Computed values

compound & space group & system & theory & remark & ΔE_sub [eV] \\
\hline
gahnite (ZnAl2O4) & - & Mg_Zn, site fraction 1/4 & LDA & - & -2.61 \\
trigonal MgCdPI & #156 & S_P, biaxially strained by -1% in the ordered crystal's own (0001) plane, 1 out of 9 & r2SCAN & doubtful & -0.34 \\
orthorhombic Ge3Si3N8 & #44 & C_N (site 4 of 4), site fraction 1/16 & PBE & - & 3.23 \\
tetragonal RuCuAl4 & #129 & Pt_Ru, site fraction 1/4 & r2SCAN & - & -1.83 \\
hexagonal SiGe & #187 & N_Ge, +0.8% biaxial strain in the (0001) plane, 1/18 doping & r2SCAN & - & 1.90 \\
monoclinic Ti3IrSi4 & #6 & Al_Si (site 1 of 4), site fraction 1/16 & PET-OMat-S (machine-learned potential) & - & 0.57 \\
w-InN & - & Ge_In, site fraction 1/18 & revPBE+D3(BJ) & doubtful: it includes the strain energy of another functional's geometry & -0.39 \\
monoclinic YScAl4N6 & #8 & O_N (site 2 of 4), site fraction 1/18 & PBEsol & - & -1.59 \\
rhombohedral Cd4S3Te & #166 & Ga_Cd (next to 6 S), site fraction 1/16 & PBEsol & - & 0.24 \\
tetragonal NbRu3 & #123 & Cu_Ru (site 2 of 2), -1.6% biaxial strain in the (001) plane, 1/24 doping & r2SCAN & - & 0.05 \\
rhombohedral Mg5Au & #155 & Ag_Au, site fraction 1/4 & PET-OMAD-S (machine-learned potential) & - & 0.80 \\
tetragonal GaAlP2 & #115 & Ge_Ga, site fraction 1/8 & PBE+D3(BJ)-ATM & doubtful & 1.61 \\
cubic In4As3P & #215 & Se_P, site fraction 1/4 & PBE & doubtful & -0.46 \\
trigonal W2S3Se & #156 & Te_S (site 3 of 3), site fraction 1/12 & LDA & doubtful: it includes the strain energy of another functional's geometry & 1.52 \\
rhombohedral InGaS2 & #160 & Pb_In, site fraction 1/7 & LDA & doubtful: it includes the strain energy of another functional's geometry & 1.70 \\
rhombohedral ScGa2AlO6 & #146 & Sn_Ga (site 2 of 2), site fraction 1/8 & PBEsol & - & 3.05 \\
orthorhombic GaAl & #39 & In_Ga, site fraction 1/16 & MACE-MPA-0 (machine-learned potential) & - & 0.34 \\
orthorhombic Na4SeSO8 & #22 & Cl_O (4-fold site), site fraction 1/16 & r2SCAN+D3(BJ)-ATM & doubtful: it includes the strain energy of another functional's geometry & 1.63 \\
trigonal GeSi2 & #164 & Bi_Ge, in-plane biaxial strain of +1%, (0001) orientation (pseudocubic {111}), 1-in-8 substitution & PBEsol & - & 1.45 \\
Cr3Si-type Mo3Os & - & Ru_Os, site fraction 1/8 & r2SCAN+rVV10 & doubtful: it includes the strain energy of another functional's geometry & 0.16 \\
orthorhombic Al3SbAs2 & #44 & Se_Sb, site fraction 1/5 & PET-MAD-S 1.6 (machine-learned potential) & - & -1.10 \\
tetragonal PtPdSi & #119 & Ag_Pd, site fraction 1/8 & SevenNet-0 (machine-learned potential) & - & 1.38 \\
tetragonal Si3C2Ge & #119 & P_Ge, site fraction 1/5 & r2SCAN+rVV10 & doubtful: it includes the strain energy of another functional's geometry & -1.04 \\
tetragonal TaMoCo6 & #123 & Sc_Ta, site fraction 1/4 & PBEsol & - & 0.34 \\
InAlNSb & R3m & S substituting for Sb, 1 in 7 & PET-MAD-S 1.6 (machine-learned potential) & - & -2.19 \\
orthorhombic NbWMo2Se8 & #25 & Sb_Se (site 1 of 4), site fraction 1/16 & PET-MAD-S 1.6 (machine-learned potential) & doubtful: it includes the strain energy of another functional's geometry & 1.97 \\
orthorhombic CoCuSi2 & #26 & Pd_Co, site fraction 1/8 & vdW-DF2 & doubtful: it includes the strain energy of another functional's geometry & 0.53 \\
rhombohedral KNbO3 & R3m & Ta substituting for Nb, 1 in 7 & WC & doubtful: it includes the strain energy of another functional's geometry & -0.78 \\
monoclinic Li2ZnSi3 & #8 & Al_Si (next to 6 Li, 1 Si and 3 Zn), site fraction 1/12 & PBE & - & 0.58 \\
Ba2ZrSnO6 & Fm-3m & N substituting for O, 1 in 24 & PBEsol & doubtful: it includes the strain energy of another functional's geometry & 5.35 \\
In2GaSb3 & Cm & Sn substituting for Ga, 1 in 5 & r2SCAN & doubtful & 0.64 \\
rhombohedral Sc2InGaO6 & #146 & Cd_In, site fraction 1/4 & MACE-MPA-0 (machine-learned potential) & - & 1.96 \\